At the MACE-MPA-0 (machine-learned potential) level, the point defect B_{Si} (site 2 of 2) in tetragonal ordered Ge0.25Si0.75O2 (P-4) (1 of 6 replaced) shows a substitution energy of 3.79 eV.

According to MACE-MPA-0 (machine-learned potential), the point defect C_{N} (next to 6 Nb) in monoclinic ordered Ta0.25Nb0.75N (Cm) (1 of 12 replaced) has a substitution energy of 2.14 eV.